Computed values

Compound, Case, Functional, Remark, "Valence band top measured from that of the wurtzite phase, using anion alignment [eV]", "ΔCBM vs. wurtzite, anion alignment [eV]"
Mg/Ta co-doped rocksalt AlN with 33.3% Mg and 16.7% Ta on the cation sites, "zero pressure, one Al24Mg16Ta8N48 SQS", HSE06 on r2SCAN+rVV10 geometries, not checked against measurements, -0.18, -0.72
rock salt AlN with Mg on 25% of the cation sites and Si on 25% of the cation sites, "stress-free, one quasi-random Al24Mg12Si12N48 cell", HSE06 on r2SCAN+rVV10 geometries, not checked against measurements, -0.20, 0.58
"AlN:Mg,O (layered hexagonal, planarity enforced, Mg = 2.08% of cations, O = 2.08% of anions)", "zero pressure, one Al47MgN47O SQS", HSE06 on r2SCAN+rVV10 geometries, not checked against measurements, 1.11, 0.35
zinc blende GaN with Zn on 8.33% of the cation sites and Hf on 8.33% of the cation sites, "stress-free, one quasi-random Ga40Zn4Hf4N48 cell", HSE06 on r2SCAN+rVV10 geometries, not checked against measurements, 0.15, -0.16
"boron-doped Ga0.75Sc0.25N, hexagonal BN-like polymorph with planarity enforced, 2.08% cation-site doping", "zero pressure, one Ga35Sc12BN48 SQS", HSE06 on r2SCAN+rVV10 geometries, not checked against measurements, 0.76, -0.07
B1-phase Ga0.75Sc0.25N with Gd occupying 12.5% of cation sites, "zero pressure, one Ga30Sc12Gd6N48 SQS", HSE06 on r2SCAN+rVV10 geometries, not checked against measurements; 4f levels left out, 0.62, -0.13
B1-phase AlN with Dy occupying 8.33% of cation sites, "zero pressure, one Al44Dy4N48 SQS", HSE06 on r2SCAN+rVV10 geometries, not checked against measurements; 4f levels left out, 0.73, -0.20
"GaN:Ca,Si (4.17 and 4.17 cat%, respectively), layered hexagonal structure with the layers fixed flat", "zero pressure, one Ga44Ca2Si2N48 SQS", HSE06 on r2SCAN+rVV10 geometries, not checked against measurements, 0.49, -0.06
layered hexagonal (held flat) AlN with In on 8.33% of the cation sites, "stress-free, one quasi-random Al44In4N48 cell", HSE06 on r2SCAN+rVV10 geometries, not checked against measurements, 1.05, 0.32
layered hexagonal (held flat) Al0.75Sc0.25N with Ca on 12.5% of the cation sites and compensating vacancies on 4.17% of the N sites, "stress-free, one quasi-random Al30Sc12Ca6N46 cell", HSE06 on r2SCAN+rVV10 geometries, not checked against measurements; an electronic state is unsure, 0.80, -0.73
"calcium and vanadium co-doped zinc blende AlN, 33.3 at.% Ca and 16.7 at.% V on the cation sublattice", "zero pressure, one Al24Ca16V8N48 SQS", HSE06 on r2SCAN+rVV10 geometries, not checked against measurements, 0.01, -0.37
layered hexagonal (held flat) GaN with Zn on 12.5% of the cation sites and Mo on 4.17% of the cation sites, "stress-free, one quasi-random Ga40Zn6Mo2N48 cell", HSE06 on r2SCAN+rVV10 geometries, not checked against measurements, 0.01, 0.26
layered hexagonal GaN (layers constrained to be planar) doped with 6.25% Zn on the cation sublattice and charge-compensated by 2.08% vacancies on the N sublattice, "zero pressure, one Ga45Zn3N47 SQS", HSE06 on r2SCAN+rVV10 geometries, not checked against measurements, 0.42, 0.18
layered hexagonal Al0.75Sc0.25N (layers constrained to be planar) doped with 12.5% Be on the cation sublattice and charge-compensated by 4.17% vacancies on the N sublattice, "zero pressure, one Al30Sc12Be6N46 SQS", HSE06 on r2SCAN+rVV10 geometries, not checked against measurements, 0.92, 0.15
zinc blende Al0.67Sc0.33N with Mg on 2.08% of the cation sites and O on 2.08% of the anion sites, "stress-free, one quasi-random Al31Sc16MgN47O cell", HSE06 on r2SCAN+rVV10 geometries, not checked against measurements, -0.14, -0.82
layered hexagonal (held flat) Al0.67Sc0.33N with Zn on 6.25% of the cation sites and compensating vacancies on 2.08% of the N sites, "stress-free, one quasi-random Al29Sc16Zn3N47 cell", HSE06 on r2SCAN+rVV10 geometries, not checked against measurements, 0.92, -0.27
B3-type Ga0.75Sc0.25N with La at 2.08% cation-site occupancy, "zero pressure, one Ga35Sc12LaN48 SQS", HSE06 on r2SCAN+rVV10 geometries, not checked against measurements, 0.10, -0.22
B1-phase AlN with Sc occupying 27.1% of cation sites, "zero pressure, one Al35Sc13N48 SQS", HSE06 on r2SCAN+rVV10 geometries, not checked against measurements, 1.13, -0.86
layered hexagonal (held flat) GaN with In on 33.3% of the cation sites, "stress-free, one quasi-random Ga32In16N48 cell", HSE06 on r2SCAN+rVV10 geometries, not checked against measurements, 0.17, -0.01
vacancy-compensated Y-doped rocksalt Zn0.67Mg0.33O (Y on 8.33% and vacancies on 4.17% of all cation sites), "zero pressure, one Zn26Mg16Y4O48 SQS", HSE06 on r2SCAN+rVV10 geometries, not checked against measurements, 0.12, 0.68
"zinc and silicon co-doped zinc blende GaN, 12.5 at.% Zn and 12.5 at.% Si on the cation sublattice", "zero pressure, one Ga36Zn6Si6N48 SQS", HSE06 on r2SCAN+rVV10 geometries, not checked against measurements, -0.31, -0.10
layered hexagonal Al0.75Sc0.25N (held flat) where O fills 6.25% of the anion sites and compensating vacancies fill 2.08% of the cation sites, "zero pressure, one Al35Sc12N45O3 SQS", HSE06 on r2SCAN+rVV10 geometries, not checked against measurements, 0.99, -0.26
B1-phase Al0.83Sc0.17N with Y occupying 8.33% of cation sites, "zero pressure, one Al36Sc8Y4N48 SQS", HSE06 on r2SCAN+rVV10 geometries, not checked against measurements, 1.10, -0.88
"AlN:Zn,Si (4.17 and 4.17 cat%, respectively), layered hexagonal structure with the layers fixed flat", "zero pressure, one Al44Zn2Si2N48 SQS", HSE06 on r2SCAN+rVV10 geometries, not checked against measurements, 0.85, 0.22